Formula; Symmetry; System; Method; Remark; Result
GaN; -; Mn-on-Ga substitution complexed with a P-on-N substitution, charge +1, spin 3/2, about Cs symmetry, nucleus: Ga with 4 N at 1.92 to 1.99 Å, 2.92 Å from the atom with the most spin; HSE06; the isotropic part lacks core polarization; "isotropic hyperfine parameter a(⁶⁹Ga) 19.0 MHz; axial hyperfine coupling constant b of ⁶⁹Ga (with A∥ = a + 2b) 1.08 MHz"
Si(110) with adsorbed H covering the rest of the surface; -; band of the rock of SiH2 bonded to Cl and Ge (one mode per cell) at the reacting site after the step SiH2Cl2(g) → SiH2Cl* + Cl* (at two bonded surface atoms (bare Si and bare Ge)), 1.3 nm² per periodic cell; r2SCAN+rVV10; "not checked against measurements; the product may have lower forms"; IR intensity per cell from the dynamic dipole normal to the surface 1.0 km/mol
α-cristobalite SiO2(101) with 4.9 single silanols per nm²; -; "I atom (bonded to Ga; accepting an H bond from O; one of 3 alike) of intact adsorbed GaI3, coverage 0.61 per nm²"; r2SCAN+rVV10; -; "bond length d(I-Ga) 2.51 angstrom; accepted H-bond length (H···acceptor, O donor) 2.77 angstrom; vertical distance above the highest heavy atom of the adsorbate-free surface 1.9 angstrom"
fluorinated wurtzite ZnO(10-10) slab, 11.9 F per nm²; -; "C atom (bonded to H and 2 C; one of 5 alike) of intact adsorbed aniline, at a coverage of 0.75/nm²"; HSE06 ΔSCF on r2SCAN+rVV10 geometries; "not checked against measurements; the surface is metastable, as it has a lower form; a bond of the surface opens"; carbon 1s core-level binding-energy shift relative to C bonded to H and 2 C in gaseous aniline, a mean over 5 such atoms 0.97 eV
bare GaAs(110); -; "C atom (bonded to H, 2 C and Zr; one of 5 alike) of intact adsorbed ZrCp(NMe2)3, coverage 0.74 per nm²"; r2SCAN ΔSCF on r2SCAN+rVV10 geometries; its lab check passed, but had no case like this; C 1s BE (vs. E_vac of the adsorbate-free surface, one-point calibration to experiment) 289.70 eV
Cd_Al at the Σ7 (321)[-111] STGB in fcc Al; -; 0 K tensile test normal to the grain boundary with no lateral cell relaxation, one Cd atom for every 0.30 nm² of boundary, 52-site bicrystal model measuring 4.9 Å in its narrowest direction with a boundary every 14 Å; RPBE; "not checked against measurements; a rearranged structure's, as its atoms slid first; usually a few % past an instability"; peak normal stress σ_max in an ab initio tensile test 6.1 GPa
a-In-Zn-O (cation ratio In:Zn = 1:3); -; "H atom (neighbours Zn at 1.62 Å (which has 3 O), Zn at 1.93 Å (4 O), In at 2.22 Å (5 O); nearest O at 2.37 and 2.77 Å) at interstitial H (charge -1; as H on metal; nearest metals Zn at 1.6 Å, Zn at 1.9 Å, In at 2.2 Å, Zn at 3.0 Å and Zn at 3.1 Å)"; LAK on r2SCAN geometries; "such values missed their lab check, which had only other elements; a learned potential made the glass; usually not the lowest form at this charge"; "²H C_Q 0.060 MHz; asymmetry parameter of the nuclear quadrupole interaction 0.45"
alpha-Al2O3; R-3c; S-on-O substitution complexed with a missing O atom, at the lowest point of the migration energy curve; PBEsol; "a rival form or path lies close; not checked against measurements"; "algebraically smallest eigenvalue of P_ij, the elastic dipole tensor, in the 0 charge state (positive if the crystal expands) 12.9 eV; P_2 (q = 0), elastic dipole tensor eigenvalue with P_1 ≤ P_2 ≤ P_3 (positive for expansion) 16.5 eV; elastic dipole tensor, max. principal value (q = 0, > 0 for expansion) 25.9 eV"